First-principles data

compound  case  method  result
gaseous AlH(vinyl)  name: hydrido(vinyl)aluminium  ωB97M-V//ωB97X-D3(BJ)  weight of Al-centered 3p orbitals in the vertical-ionization hole orbital 48 %; weight of Al-centered 3s orbitals in the vertical-ionization hole orbital 26 %; weight of H-centered 1s orbitals in the vertical-ionization hole orbital 10 %; weight of C-centered 2p orbitals in the vertical-ionization hole orbital 7 %; ionized-orbital character not attributable to occupied free-atom shells (vertical ionization) 6 %; root-mean-square orbital radius r_rms of the electron removed by vertical ionization 1.8 angstrom
gaseous AlMeEt  name: ethyl(methyl)aluminium  ωB97M-V//ωB97X-D3(BJ)  weight of Al-centered 3p orbitals in the vertical-ionization hole orbital 40 %; weight of Al-centered 3s orbitals in the vertical-ionization hole orbital 28 %; weight of C-centered 2p orbitals in the vertical-ionization hole orbital 16 %; weight of H-centered 1s orbitals in the vertical-ionization hole orbital 5 %; weight of C-centered 2s orbitals in the vertical-ionization hole orbital 4 %; ionized-orbital character not attributable to occupied free-atom shells (vertical ionization) 7 %
gaseous AlH2(PH3)  name: dihydrido(phosphine)aluminium  ωB97M-V//ωB97X-D3(BJ)  weight of Al-centered 3p orbitals in the vertical-ionization hole orbital 57 %; weight of Al-centered 3s orbitals in the vertical-ionization hole orbital 17 %; weight of H-centered 1s orbitals in the vertical-ionization hole orbital 13 %; ionized-orbital character not attributable to occupied free-atom shells (vertical ionization) 8 %; root-mean-square orbital radius r_rms of the electron removed by vertical ionization 1.9 angstrom